Computed values

When the first intermediate on the neutral-water route for aqueous cleavage of the Si–Ge bond of Si(GeH3)(OH)2–GeH3 (cluster model of SiGe) (4 further explicit waters, in pure water, associative path; at this point: adduct) is calculated with ωB97M-V/SMD//B3LYP-D4, the Si-Ge WBO (bond to leaving group) is 0.76, the q_IAO(central Si) is 1.25 e and the leaving-germanium IAO charge is 0.00 e.
When TS2 of H2O2-mediated oxidation of the Si-Ge bond in the Si(GeH3)(SiH3)(OH)-GeH3 cluster (SiGe model) in aqueous solution (3 further explicit waters, etchant at 1 mol/L, multistep oxidation; at this point: Ge-O forms, Si-Ge breaks, O-O breaks and 4 H transfers) is calculated with ωB97M-V/SMD//B3LYP-D4, the Si-Ge WBO (bond to leaving group) is 0.64, the q_IAO(central Si) is 0.83 e and the leaving-germanium IAO charge is 0.03 e.
We ran ωB97M-V/SMD//B3LYP-D4 on SiF3-Ge(GeH3)3 in an aqueous medium (unreacted, with the bond to be attacked shown as a dash) and found that its Si-Ge WBO (bond to leaving group) is 0.94, its q_IAO(central Si) is 1.72 e, its leaving-germanium IAO charge is -0.24 e, its energy of the highest occupied molecular orbital is -9.524 eV and its LUMO level (possibly a diffuse orbital) is 0.900 eV.
We ran ωB97M-V/SMD//B3LYP-D4 on the 2nd TS for Si-Ge cleavage with HF2⁻(aq) as the etching species and the Si(GeH3)(OH)2-GeH3 cluster standing in for SiGe (4 further explicit waters, etchant at 1 mol/L, associative path; at this point: Si-Ge breaks) and found that its Si-Ge WBO (bond to leaving group) is 0.35, its q_IAO(central Si) is 1.48 e and its leaving-germanium IAO charge is -0.28 e.
We ran ωB97M-V/SMD//B3LYP-D4 on TS2 for the aqueous HO2⁻ oxidation of the Si-Ge bond in the Si(GeH3)(SiH3)(OH)-GeH3 cluster model of SiGe (3 further explicit waters, etchant at 1 mol/L, multistep oxidation; at this point: Ge-O forms, Si-Ge breaks, O-O breaks and H transfer) and found that its Si-Ge WBO (bond to leaving group) is 0.57, its q_IAO(central Si) is 0.89 e and its leaving-germanium IAO charge is 0.06 e.
When the first transition state in the aqueous oxidation of the Si-Ge bond of Si(GeH3)(SiH3)(OH)-GeH3 (a cluster model of SiGe) by peracetic acid (3 further explicit waters, etchant at 1 mol/L, multistep oxidation; at this point: Si-O forms and 2 H transfers) is calculated with ωB97M-V/SMD//B3LYP-D4, the Si-Ge WBO (bond to leaving group) is 0.91, the q_IAO(central Si) is 0.69 e, the leaving-germanium IAO charge is 0.17 e and the WBI(Si–O, forming) is 0.24.
When the first intermediate in the aqueous cleavage of the Si-Ge bond of SiH(GeH3)(OH)-GeH3 (a cluster model of SiGe) by F⁻ with NH4⁺ (3 further explicit waters, etchant at 1 mol/L, its parts already together, associative path; at this point: adduct) is calculated with ωB97M-V/SMD//B3LYP-D4, the Si-Ge WBO (bond to leaving group) is 0.94, the q_IAO(central Si) is 0.85 e, the leaving-germanium IAO charge is 0.16 e and the Wiberg bond index of the newly formed Si–F bond is 0.34.
When the intermediate in the aqueous oxidation of the Si-Ge bond of SiH(GeH3)(OH)-GeH3 (a cluster model of SiGe) by H2O2 with HCl (3 further explicit waters, etchant at 1 mol/L, its parts already together, multistep oxidation; at this point: adduct) is calculated with ωB97M-V/SMD//B3LYP-D4, the Si-Ge WBO (bond to leaving group) is 0.97, the q_IAO(central Si) is 0.69 e and the leaving-germanium IAO charge is 0.23 e.
When the first intermediate in the aqueous oxidation of the Si-Ge bond of SiH(OH)2-GeH3 (a cluster model of SiGe) by H2O2 with HCl (3 further explicit waters, etchant at 1 mol/L, its parts already together, multistep oxidation; at this point: adduct) is calculated with ωB97M-V/SMD//B3LYP-D4, the Si-Ge WBO (bond to leaving group) is 0.91, the q_IAO(central Si) is 1.21 e and the leaving-germanium IAO charge is 0.16 e.
When the reaction intermediate of HF attack, with H3O⁺, on the Si-Ge bond of the SiGe model cluster SiH2(OH)-GeH3 in water (3 further explicit waters, etchant at 1 mol/L, its parts already together, associative path; at this point: adduct) is calculated with ωB97M-V/SMD//B3LYP-D4, the Si-Ge WBO (bond to leaving group) is 0.80, the q_IAO(central Si) is 1.06 e, the leaving-germanium IAO charge is 0.02 e and the Wiberg bond index of the newly formed Si–F bond is 0.34.